Simulation summary

SnCu2CaGeTe4 in Cm, monoclinic by derived from perturbation theory for the dielectric response (r2SCAN) => maximum principal refractive index n_max 4.60, average transverse effective charge of tin 4.63 e
SnCaTe2 in P4/mmm, tetragonal by derived from perturbation theory for the dielectric response (r2SCAN) => maximum principal refractive index n_max 4.85, average transverse effective charge of tin 6.99 e
Pb4PoTe3 in Pm-3m, cubic by derived from perturbation theory for the dielectric response (r2SCAN) => maximum principal refractive index n_max 5.12, average transverse effective charge of lead 5.96 e